triclinic SrBrF5 (P-1, no. 2) | PBE0 (remark: without LO-TO splitting) | top optical phonon 561 cm⁻¹
RbMoSbO6 (Ima2) | DFT-r2SCAN | shear modulus 57 GPa | Young's modulus 141 GPa
tetragonal ordered Sn0.5Ge0.25Si0.25 (I-42d, no. 122), temperature: 300, mass of: Si, mass: 72.6 | Boltzmann equation in the hybrid HSE06, with Si's mass set to 72.6 | mean lattice thermal conductivity at 300 K by the Boltzmann equation in HSE06, with one element's mass changed 40.76 W/(m K) | lattice thermal conductivity in its best direction at 300 K by the Boltzmann equation in HSE06, with one element's mass changed 41.71 W/(m K) | lattice thermal conductivity in its worst direction at 300 K by the Boltzmann equation in HSE06, with one element's mass changed 38.86 W/(m K) | ratio of the best direction's lattice thermal conductivity to the worst's at 300 K by the Boltzmann equation in HSE06, with one element's mass changed 1.07 | mean lattice thermal conductivity with one isotope of each element at 300 K by the Boltzmann equation in HSE06, with one element's mass changed 43.91 W/(m K) | mean width of the phonons, as a share of their frequency, at 300 K by the Boltzmann equation in HSE06, with one element's mass changed 0.42 %
monoclinic NaAlSi7P2 (P2_1/m, no. 11) | DFT-HSE06 | volume 20 Å³ per atom